| Formula | Case | Theory | Remark | Φ [eV] | ΔΦ relative to the unmodified surface [eV] |
|---|---|---|---|---|---|
| initially bare Rh(100), after adsorbing 27.9 O per nm² | 1.15 nm² cell | r2SCAN+rVV10 | a rebuilt layer, which a real surface needn't reach; its electronic state is in doubt; this method missed its lab check on level shifts | 7.29 | 2.09 |